clean Cu(111), reaction HfCp(NMe2)3 → C11H22HfN3* + H* (by C-H scission; HfCp(NMe2)3 = (cyclopentadienyl)tris(dimethylamido)hafnium) at a full inhibitor layer of (dimethylamino)dimethyl(octyl)silane (bound by SiMe2(nOct)(NMe2) → SiC12H28N* + ½ H2; 1.3 per nm²), cell footprint 1.48 nm², gas pressure set to 10 Pa
functional: transition-state theory on r2SCAN+rVV10
remark: not checked against measurements; the inhibitors move aside, over an unknown barrier; with estimated vibrations
Arrhenius activation energy of the reaction from the adsorbed state at 250 °C: 1.27 eV
log10 of the prefactor of the reaction from the adsorbed state in s⁻¹ at 250 °C: 12.7
common logarithm of the forward reaction rate coefficient (per second, from the adsorbed state) at 250 °C: 0.5
log10 of the reactive sticking coefficient at 250 °C: -12.3

pristine (100) surface of TiN, reaction [C6H4N3]* + Mo(CO)6 → [C6H4N3]Mo(CO)5* + CO at a full inhibitor layer of benzotriazole (bound by benzotriazole → C6H4N3* + ½ H2; 5.0 per nm²), cell footprint 1.78 nm², gas pressure set to 10 Pa
functional: transition-state theory on r2SCAN+rVV10
remark: not checked against measurements; from a constrained structure, not a true saddle; with estimated vibrations
Arrhenius activation energy of the reaction from the adsorbed state at 250 °C: 6.35 eV
log10 of the prefactor of the reaction from the adsorbed state in s⁻¹ at 250 °C: 10.6
common logarithm of the forward reaction rate coefficient (per second, from the adsorbed state) at 250 °C: -50.6
log10 of the reactive sticking coefficient at 250 °C: -64.3

amorphous MoO3 with an OH density of 4.1 nm⁻², as a model of native Mo oxide, reaction O-H* + MoO2Cl2 → O-MoO2Cl* + HCl at a full inhibitor layer of bis(dimethylamino)dimethylsilane (bound by SiMe2(NMe2)2 + H* → SiC4H12N* + C2H7N; 2.0 per nm²), cell footprint 1.46 nm², gas pressure set to 10 Pa
functional: transition-state theory on rev-vdW-DF2//r2SCAN+rVV10
remark: not checked against measurements; from a constrained structure, not a true saddle; one patch of a glass that a learned potential made; with estimated vibrations
Arrhenius activation energy of the reaction from the adsorbed state at 400 °C: 0.79 eV
common logarithm of the forward reaction rate coefficient (per second, from the adsorbed state) at 400 °C: 7.3
log10(k_−1/s⁻¹) for the reverse step at 400 °C: 10.4
log10 of the reactive sticking coefficient at 400 °C: -6.5

clean Ru(0001), reaction HfCp(NMe2)3 → C11H22HfN3* + H* (by C-H scission; HfCp(NMe2)3 = (cyclopentadienyl)tris(dimethylamido)hafnium) at a full inhibitor layer of butyl(dimethylamino)dimethylsilane (bound by SiMe2(nBu)(NMe2) → SiC8H20N* + ½ H2; 1.9 per nm²), less one molecule per cell,, cell footprint 1.57 nm², gas pressure set to 10 Pa
functional: transition-state theory on r2SCAN+rVV10
remark: not checked against measurements; an unconfirmed saddle; the inhibitors move aside, over an unknown barrier; with estimated vibrations
Arrhenius activation energy of the reaction from the adsorbed state at 250 °C: 0.50 eV
log10 of the prefactor of the reaction from the adsorbed state in s⁻¹ at 250 °C: 13.1
common logarithm of the forward reaction rate coefficient (per second, from the adsorbed state) at 250 °C: 8.3
log10(k_−1/s⁻¹) for the reverse step at 250 °C: 5.1
log10 of the reactive sticking coefficient at 250 °C: 0.0

amorphous SiO2 with 4.1×10¹⁴ OH/cm², reaction C4H11O2Si* + H2 → C4H12O2Si + H* at a full inhibitor layer of butyltrihydroxysilane (bound by Si(nBu)(OH)3 + H* → SiC4H11O2* + H2O; 2.8 per nm²), cell footprint 1.45 nm², gas pressure set to 10 Pa
functional: transition-state theory on HSE06-D3(BJ)//r2SCAN+rVV10
remark: r2SCAN+rVV10 missed its lab check on layers' densities and losses; one patch of a glass that a learned potential made; the slab has a lower form
Arrhenius activation energy of the reaction from the adsorbed state at 250 °C: 2.62 eV
common logarithm of the forward reaction rate coefficient (per second, from the adsorbed state) at 250 °C: -14.9
log10(k_−1/s⁻¹) for the reverse step at 250 °C: -4.2
EA (Arrhenius) for volatile product desorption at 250 °C: 1.31 eV
log10 of the desorption rate constant of the gaseous product in s⁻¹ at 250 °C: 6.8
log10 of the reactive sticking coefficient at 250 °C: -27.4

amorphous Si3N4 with 4.3 NH2 and 4.3 NH per nm², carrying the product of RuCpEt(CO)2 → RuC9H10O2* (with new covalent bonds), reaction Ru(C5H5)Et(CO)2* + H2 → RuHEt(CO)2* + CpH, cell footprint 1.16 nm², gas pressure set to 10 Pa
functional: transition-state theory on HSE06-D3(BJ)//r2SCAN+rVV10
remark: not checked against measurements; its edge-sharing tetrahedra may be unusually reactive; one patch of a glass that a learned potential made; the reference surface relaxed to a lower form; the slab has a lower form
Arrhenius activation energy of the reaction from the adsorbed state at 250 °C: 1.75 eV
common logarithm of the forward reaction rate coefficient (per second, from the adsorbed state) at 250 °C: -5.6
log10(k_−1/s⁻¹) for the reverse step at 250 °C: 9.3
EA (Arrhenius) for volatile product desorption at 250 °C: 0.62 eV
log10 of the desorption rate constant of the gaseous product in s⁻¹ at 250 °C: 11.5
log10 of the reactive sticking coefficient at 250 °C: -18.4

clean W(110), reaction [C4H9O3P]H* + MoF6 → [C4H9O3P]MoF5* + HF at a full inhibitor layer of butylphosphonic acid (bound by BuPO3H2 → PC4H10O3* + ½ H2; 5.4 per nm²), less one molecule per cell,, cell footprint 1.48 nm², gas pressure set to 10 Pa
functional: transition-state theory on rev-vdW-DF2//r2SCAN+rVV10
remark: not checked against measurements; a higher saddle may lie on the way; an unconfirmed saddle; the reference layer relaxed to a lower form; with estimated vibrations
Arrhenius activation energy of the reaction from the adsorbed state at 400 °C: 0.95 eV
common logarithm of the forward reaction rate coefficient (per second, from the adsorbed state) at 400 °C: 6.1
log10 of the reactive sticking coefficient at 400 °C: 0.0

amorphous HfO2 with 6.7×10¹⁴ OH/cm², reaction O-H* + HfCl4 → O-HfCl3* + HCl at a full inhibitor layer of 1-hexyne (bound by BuCCH + OH* → C6H9* + H2O; 5.0 per nm²), less one molecule per cell,, cell footprint 1.19 nm², gas pressure set to 10 Pa
functional: transition-state theory on r2SCAN+rVV10
remark: not checked against measurements; from a constrained structure, not a true saddle; one patch of a glass that a learned potential made; the true top may be higher; with estimated vibrations
Arrhenius activation energy of the reaction from the adsorbed state at 250 °C: 0.09 eV
log10 of the prefactor of the reaction from the adsorbed state in s⁻¹ at 250 °C: 11.4
common logarithm of the forward reaction rate coefficient (per second, from the adsorbed state) at 250 °C: 10.5
log10 of the reactive sticking coefficient at 250 °C: -1.4